1. F on O's site in amorphous In-Ga-Zn oxide (In:Ga:Zn = 2:1:3), at an O site originally bonded to Zn at 1.98 Å, Zn at 2.02 Å, In at 2.07 Å, In at 2.23 Å: HSE (remark: a learned potential made the glass; not checked against measurements; one site in one model; includes a lasting rearrangement of the glass) (+1/-1) CTL below the CBM -1.33 eV
2. Si(100)-(2×1), with one OH and one H on each dimer, and every OH on the same side of the row versus amorphous SiO2 with 4.1 OH per nm², initial uptake of HfCl4 with no inhibitor, precursor at 10 Pa: transition-state theory on HSE06-D3(BJ)//r2SCAN+rVV10 (no better than guessing on published processes) (remark: r2SCAN+rVV10 missed its lab check on sticking probabilities; first steps on ideal surfaces, not a film's selectivity; one patch of a glass that a learned potential made; the slab has a lower form; this approach missed its lab check on selectivity) log10 of the uptake rate on hydroxylated Si over that on SiO2 (150 °C) 0.0, log10 of the uptake rate on hydroxylated Si over that on SiO2 (250 °C) 0.0, log10 of the uptake rate on hydroxylated Si over that on SiO2 (350 °C) -0.2
3. 4H-SiC (P63mc), O on C's site next to interstitial F, 4H polytype, charge 0, spin 1/2, on the quasi-cubic site of C, about Cs symmetry, nucleus: Si with 4 C at 1.89 to 1.90 Å, 3.3 Å from the atom with the most spin: r2SCAN on HSE06 geometries Voronoi atomic spin population ρ 0.021 electrons
4. Pca2₁ Hf0.5Zr0.5O2 with 6.25% Gd on cation sites, compensated by vacancies on 1.56% of O sites, (111) film at -1% biaxial strain, one quasi-random Hf15Zr15Gd2O63 cell, uniform polarization reversal through the tetragonal structure: HSE06 on r2SCAN+rVV10 geometries (remark: the tetragonal structure is distorted; 4f levels left out) theoretical VBM–CBM gap (at the transition state) 5.27 eV
5. gaseous SnH2I2, name: dihydridodiiodotin: ωB97M-V//ωB97X-D3(BJ) (remark: not checked against measurements) ionization energy without geometry relaxation 9.50 eV, adiabatic IP 9.11 eV, EA (adiabatic) 1.79 eV
6. A15 Mo3Sn (Pm-3n): RPBE + Boltzmann transport (remark: the same calculation in r2SCAN missed its lab check) ρph(295 K) 19.8 μΩ cm, ρph(373 K) 25.6 μΩ cm, ρph(673 K) 47.1 μΩ cm
7. aqueous oxidation of the Si-Si bond of SiH2-SiH2 in the ring SiH2(SiH2)5 (a cluster model of amorphous silicon) by HO2⁻, 3 further explicit waters, etchant at 1 mol/L, an alternative to the lowest path found, multistep oxidation: PBE0-D3(BJ)/SMD//B3LYP-D4 (remark: this method missed its lab check) largest free energy barrier at 25 °C measured from the reactants or any preceding minimum 50.4 kJ mol⁻¹
8. clean Ru(0001), Si atom (in ClSi; bonded to Cl, and to 3 Ru of the surface) of reacted SiCl2 (split into ClSi (on Ru) and Cl (on Ru)), coverage 0.99 per nm²: PBEsol ΔSCF on r2SCAN+rVV10 geometries (remark: not checked against measurements; other products may be lower) work-function-corrected Si 2p3/2 binding energy shift vs. Si with 2 bonded Cl neighbours in SiCl2 vapour (Φ of the adsorbate-free surface added) -4.54 eV
9. Ni(acac) adsorbed on Al/Ni-terminated NiAl(110) precovered with 12.8 Al per nm², 0.94 nm² cell, acac: acetylacetonate: optB88-vdW//rev-vdW-DF2 (remark: the same calculation in rev-vdW-DF2 missed its lab check on clean surfaces; an adsorbed state may be short-lived; it binds differently on the clean surface) E_ads − E_ads(clean surface), positive if weaker -1.72 eV
10. Ir (iridium) (Fm-3m), in uniaxial strain normal to (111), lateral lattice held: r²SCAN (remark: past the first instability in r2SCAN) ΔV/V0 at 9% tensile strain 9.0 %, ΔV/V0 at 12% tensile strain 12.0 %, ΔV/V0 at 15% tensile strain 15.0 %, ΔV/V0 at 18% tensile strain 18.0 %, ΔV/V0 at 21% tensile strain 21.0 %, ΔV/V0 at 24% tensile strain 24.0 %
11. chlorine substituting for oxygen in amorphous InGaZnO4 generated with a cooling rate of 3 K/ps, at an O site originally bonded to Zn at 1.98 Å, In at 2.15 Å, In at 2.17 Å, In at 2.19 Å, Fermi level at the conduction band minimum, against ½Cl2 and ½O2: r²SCAN (remark: a learned potential made the glass; not checked against measurements; one site in one model; in a larger cell the conduction band may take its electrons; includes a lasting rearrangement of the glass) formation energy of the defect in the -1 charge state 4.03 eV
12. amorphous SiO2 with 4.1 OH/nm², reaction O-H* + Mo(cht)(CO)3 → O-Mo(CO)3(cht·H)* (Mo(cht)(CO)3 = tricarbonyl(cycloheptatriene)molybdenum), 1.45 nm² cell, gas at 10 Pa: transition-state theory on HSE06-D3(BJ)//r2SCAN+rVV10 (remark: r2SCAN+rVV10 missed its lab check on sticking probabilities; a lower path may exist; one patch of a glass that a learned potential made; the product can fall back, so it assumes a further step that takes 1 s; the slab has a lower form) common logarithm of the net per-site reaction rate in s⁻¹ at 150 °C, competition from other reactions ignored -1.8, common logarithm of the net per-site reaction rate in s⁻¹ at 250 °C, competition from other reactions ignored -4.1, common logarithm of the net per-site reaction rate in s⁻¹ at 350 °C, competition from other reactions ignored -5.7, common logarithm of the net per-site reaction rate in s⁻¹ at 450 °C, competition from other reactions ignored -6.8
13. Nb3Be2 (P4/mbm), r2SCAN structure: LAK + Boltzmann transport with a constant mean free path (remark: the same calculation in r2SCAN missed its lab check) ordinary RH at 295 K (H ∥ a, low-field limit, negative if electron-like) 1.29 ×10⁻¹⁰ m³/C, 295 K low-field ordinary Hall coefficient (B along c, electrons negative, holes positive) 3.96 ×10⁻¹⁰ m³/C, ordinary ⟨RH⟩ (295 K, B → 0, orientation average) 2.18 ×10⁻¹⁰ m³/C
14. tetragonal (P42/nmc) Hf0.5Zr0.5O2 with Ce on 18.8% of the cation sites, stress-free, one quasi-random Hf13Zr13Ce6O64 cell: r2SCAN+rVV10 (remark: the tetragonal cell is distorted, and is tetragonal only on average) ECN of Ce 7.6, average length of bonds to Ce 2.311 Å, ECN of Hf 6.5, average length of bonds to Hf 2.124 Å, ECN of Zr 6.9, average length of bonds to Zr 2.167 Å
15. cubic diamond (carbon), Cl in an interstitial position, charge -1, no free-carrier scattering, 1e20 defects/cm³: r2SCAN + T-matrix and Boltzmann transport (remark: this method missed its lab check on dopants that give free carriers) κL at 200 K 1200 W/m-K, κL at 400 K 457 W/m-K, κL at 600 K 373 W/m-K
16. NiSi (nickel monosilicide) (Pnma), lithium impurity atoms dissolved, rich limits set by the pure elements or spontaneous vacancies, ignoring other compounds: r²SCAN (remark: this method missed its lab check) Q (V_Si mechanism, equilibrium, Ni-rich, from the most stable site) 1.99 eV, equilibrium activation energy for diffusion by the Si vacancy mechanism, relative to its most stable site (Si-rich limit) 2.94 eV
17. aqueous conversion of [Ru(C2H6NO)(H2O)4]²⁺ (octahedral, doublet, ligand bound by 1 alcohol O and 1 amine N) to [Ru(C2H7NO)(OH)(H2O)4]²⁺ (octahedral, doublet, ligand bound by 1 amine N, protonated at alcohol O), balanced by liquid water; ligand, in any protonation state: ethanolamine: PBE0-D3(BJ)/SMD//B3LYP-D4 with no outer waters (remark: not checked against measurements) ΔG° at 25 °C 24.9 kJ mol⁻¹
18. aqueous cleavage of the Si-Si bond of SiF-Si under the dimer of a nine-atom cage cut from Si(100) and capped with H (a cluster model of silicon) by F⁻, 3 further explicit waters, etchant at 1 mol/L, associative path: ωB97M-V/SMD//B3LYP-D4 (remark: this method missed its lab check; in ωB97M-V/SMD it lies below a neighboring minimum, so is no barrier from that side) Gibbs energy of activation Δ‡G for TS1 measured from the isolated reactants (formation of the Si-F bond, 25 °C) 23.3 kJ mol⁻¹
19. surface reaction CH3* → CH2* + H* on the Si-terminated IrSi(011) surface (axes b < a < c): optB88-vdW//rev-vdW-DF2 (remark: the same calculation in rev-vdW-DF2 missed its lab check) reaction barrier measured from the adsorbed reactant 1.16 eV
20. amorphous Al2O3 with 7.2 OH groups/nm², surface Al atom (bonded to 5 O, and to Cl of the adsorbate; 2.0 Å below the adsorbate-free surface's top heavy atom) beside intact adsorbed HfCl4, coverage 0.90 per nm²: r2SCAN ΔSCF on r2SCAN+rVV10 geometries (remark: its lab check passed, but had no case like this; one small patch, and a learned potential made the glass; the surface is metastable, as it has a lower form; a bond of the surface opens) Al 2p3/2 core-level shift with respect to the substrate line 0.58 eV, Al 2p3/2 initial-state shift vs. the substrate line 0.65 eV, core-hole screening contribution to the Al 2p3/2 BE shift relative to the substrate signal -0.07 eV
21. polar orthorhombic (Pca21) Hf0.5Zr0.5O2 with Ce on 6.25% of the cation sites, (001) film at +3% biaxial strain, one quasi-random Hf15Zr15Ce2O64 cell, single domain, axis 1 the long one and 3 along the polarization as counted from fluorite: DFT-LDA (remark: not checked against measurements) piezoelectric tensor component e33 -2.56 C/m2, piezoelectric tensor component e31 -2.99 C/m2, piezoelectric tensor component e32 -2.07 C/m2, piezoelectric tensor component e15 -0.57 C/m2, piezoelectric tensor component e24 0.47 C/m2
22. CaMgSi2O6 in the amorphous state, reaction Mg-O + H2O → Mg-OH + H-O of one molecule with one Mg-O bond, lowest found in a search over such bonds: r2SCAN on r2SCAN+rVV10 geometries (remark: the same calculation in r2SCAN+rVV10 missed its lab check on reaction energies; a learned potential made the glass; the search is unsure in glasses with a metal; the attacked bond doesn't fully break; includes a lasting rearrangement of the glass) ΔE_rxn (vs. free molecule + empty glass, negative = favourable) -0.96 eV
23. protonolysis reaction Ga(CH3)3(g) + CH3OH(g) → Ga(CH3O)(CH3)2(g) + CH4(g): ωB97M-V//ωB97X-D3(BJ) Eckart-barrier tunneling enhancement factor at the highest saddle point at 100 °C 3.6, Eckart-barrier tunneling enhancement factor at the highest saddle point at 200 °C 2.1, Eckart-barrier tunneling enhancement factor at the highest saddle point at 300 °C 1.7, Eckart-barrier tunneling enhancement factor at the highest saddle point at 400 °C 1.5
24. the gas-phase dissociation ZnMe(SMe)⁻ → ZnMe + SMe⁻: ωB97M-V//ωB97X-D3(BJ) (remark: not checked against measurements; the ion is at best metastable) E_diss at 0 K 1.58 eV